crystal; space group; method; result
Ca₂Fe₂C₃; C2/m; DFT (r2SCAN); "imaginary part of the interband dielectric function at 0.5 eV 16; imaginary part of the interband dielectric function at 0.75 eV 22; imaginary part of the interband dielectric function at 1 eV 16; imaginary part of the interband dielectric function at 1.25 eV 13; imaginary part of the interband dielectric function at 1.5 eV 14; imaginary part of the interband dielectric function at 2 eV 20"
HfAuSi; Cmcm; DFT (r2SCAN); "imaginary part of the interband dielectric function at 3 eV 20; imaginary part of the interband dielectric function at 5 eV 11"
YScCuGa; F-43m; DFT (r2SCAN); "imaginary part of the interband dielectric function at 3 eV 12; imaginary part of the interband dielectric function at 5 eV 7.5"
SrCoRuSi₂; I4̄m2; DFT (r2SCAN); "imaginary part of the interband dielectric function at 0.5 eV 31; imaginary part of the interband dielectric function at 0.75 eV 18; imaginary part of the interband dielectric function at 1 eV 20; imaginary part of the interband dielectric function at 1.25 eV 20; imaginary part of the interband dielectric function at 1.5 eV 16; imaginary part of the interband dielectric function at 2 eV 13"
CoPd₃; I4/mmm; DFT (r2SCAN); "imaginary part of the interband dielectric function at 3 eV 11; imaginary part of the interband dielectric function at 5 eV 5.0"
IrCuZn₄; Cmcm; DFT (r2SCAN); "imaginary part of the interband dielectric function at 3 eV 12; imaginary part of the interband dielectric function at 5 eV 11"
Ta₂FeCo₉; P4/mmm; DFT (r2SCAN); "imaginary part of the interband dielectric function at 3 eV 24; imaginary part of the interband dielectric function at 5 eV 8.2"
CaCoRuC₂; I4̄m2; DFT (r2SCAN); "imaginary part of the interband dielectric function at 0.5 eV 8.5; imaginary part of the interband dielectric function at 0.75 eV 19; imaginary part of the interband dielectric function at 1 eV 13; imaginary part of the interband dielectric function at 1.25 eV 14; imaginary part of the interband dielectric function at 1.5 eV 15; imaginary part of the interband dielectric function at 2 eV 12"